Computed values

formula; symmetry; functional; remark; electron effective mass m* [m₀]
PbHg2ZnTe4; Pmm2, orthorhombic; mBEEF; doubtful: the gap is so narrow that the bands may be inverted; 0.17
Cs3H2F; Immm, orthorhombic; r²SCAN; doubtful; 0.78
Sb3ScSe2S2Te2; Cm, monoclinic; rVV10; -; 0.22
CdSnZn2Te4; I-4, tetragonal; vdW-DF2; -; 0.31
In2AlGaTe4; P1, triclinic; MGGAC; doubtful; 0.26
LiSbSe2; R-3m, rhombohedral; GGA-PBEsol; -; 0.17
Cs3Rb2AgSb2; R-3m, rhombohedral; N12; -; 0.15
BeZnS2; Cm, monoclinic; r²SCAN+D3(BJ)-ATM; -; 0.40
K2SrSiO4; I-42m, tetragonal; MGGAC; -; 0.51
MgGa2S3Te; P1; GGA-PBEsol; -; 0.23
MgCdZn2S4; Cm; r²SCAN+D4; -; 0.21
Cd2MgHg2ZnS6; Cm, monoclinic; r²SCAN; -; 0.15
Ag2InScSe3S; P1, triclinic; r²SCAN+SOC; -; 0.33
KNa2P; Fm-3m, cubic; PBEsol+D3(BJ); -; 0.14
RaHfO3; Pm-3m, cubic; HSE; -; 0.48
Rb2I2Br3Cl; R3m; r²SCAN; -; 1.30
CsVS3; C2221, orthorhombic; HSE; -; 0.34
AsSI; C2/m, monoclinic; vdW-DF3-opt2; -; 0.22
I8Br3Cl; P1, triclinic; rVV10; doubtful; 1.18
InGa5P3As3; P3m1, trigonal; HLE16; -; 0.09
BaMgAsCl; P4/nmm, tetragonal; vdW-DF-cx; -; 0.33
Ba2Ag5YSe5S; Cm; HSE; -; 0.51
Ba2ZrPtO6; Fm-3m; DFT-LDA; doubtful; 0.42
Cd2SiGeN4; I-4; TASK; -; 0.24
CaPb3Ga4O10; P1, triclinic; GGA-PBEsol; -; 0.41
AlAsSiS; P3m1, trigonal; rev-vdW-DF2; -; 0.50
Hf2SnPtS8; C2/m, monoclinic; r²SCAN; -; 0.42
LiAgTaNbO6; R3, rhombohedral; v2-sregTM; doubtful; 1.72
Y2H2TeSe3; Pm; GLLB-SC; -; 0.88
In2TaAsO8; Cmmm, orthorhombic; GGA-PBEsol; doubtful; 0.38
Pb3S2BrCl; Cm, monoclinic; r²SCAN; -; 0.34
Rb2CaCl4; I4/mmm, tetragonal; v2-sregTM; -; 0.47